| Crystal | Symmetry | Case | Functional | Remark | Result |
|---|---|---|---|---|---|
| LaY3Zn3Ga | #166 | ordering with R-3m symmetry, 50% of pairs unlike | r2SCAN+rVV10+SOC | - | D(E) averaged from about 0.4 eV below to about 0.4 eV above EF 0.754 states/eV per atom |
| Cs2BaPb2Te4 | #12 | - | TPSS | - | computed minimum vertical band gap 1.012 eV |
| MgZn6Se5Te2 | #160 | biaxially strained by -0.8% in the (0001) plane | DFT-PBEsol | - | average volume per atom 24 Å³/atom |
| Mn5Si2 | #12 | - | PBEsol+DMFT | - | long-time d-shell moment in the paramagnet (maximum over sites) 1.702 μ_B; largest unscreened (instantaneous) d-shell local moment 2.523 μ_B; quasiparticle mass enhancement factor m*/mb 3.207 |
| C6H14P4O4Te2 | P-1 | +2.4% biaxial strain in the (001) plane, other dimensions held | rVV10 | - | mean nearest-neighbour (NN) spacing 1.371 Å; shortest Te–X distance (X in the first shell) 2.051 Å; distance from tellurium to the furthest atom in its first coordination sphere 2.051 Å |
| FePt3 | #166 | - | DFT-PBEsol | - | longitudinal sound speed in the polycrystalline material 4.500 km s⁻¹; S-wave velocity of the polycrystalline material 2.196 km s⁻¹; θD from the mean sound velocity 302.6 K |
| Co2PtNi | #123 | biaxially strained by -2.4% in the (001) plane | DFT-PBEsol | - | lattice parameter along the a axis 3.492 Å; cell parameter along the c axis 3.745 Å; ρ 13.51 g/cm3; mean nearest-neighbour (NN) spacing 2.470 Å; shortest Pt–X distance (X in the first shell) 2.470 Å; distance from platinum to the furthest atom in its first coordination sphere 2.560 Å |
| Pb2ScBiO6 | Fm-3m | - | LAK | - | electron effective mass m* 0.46 mₑ |
| C22H10Cl4N2 | #2 | external pressure of 6 GPa | sX-LDA | - | computed minimum vertical band gap 1.590 eV |
| DyCuPb | P4/nmm | - | DFT-HSE06 | doubtful: it includes the strain energy of another functional's geometry | E − E(F-43m ordering) -156.3 meV atom⁻¹ |
| LiNi5 | #65 | - | MACE-MPA-0 (machine-learned potential) | without LO-TO splitting | top zone-centre optical mode 464 1/cm |
| GaAl7P2As6 | Pm | -2% biaxial strain in the (100) plane | DFT-HSE06 | - | distance from gallium to the furthest atom in its first coordination sphere 2.463 Å; out-of-plane strain normal to (100) 1.558 % |
| CBr2Se4 | #33 | under uniaxial strain of +0.75% in the [010] direction | rVV10 | doubtful: it relaxed to a cell whose proportions differ from the given one's by over 8% | hole conductivity effective mass (directional harmonic mean) 3.048 mₑ; E_strain 0.066 meV atom⁻¹; uniaxial stress (tension positive) 0.097 GPa |
| Li2HgGeS2Se2 | #42 | - | DFT (LDA) | - | average volume per atom 22 Å³/atom |
| CaOF | C2/m | - | DFT-PBEsol | - | θD from the mean sound velocity 519.9 K |
| Sc5Sb4Se | #87 | lattice parameters set to Sc5Sb4Te values | WC | - | D(E) averaged from about 0.2 eV below to about 0.2 eV above EF 0.294 states/eV per atom |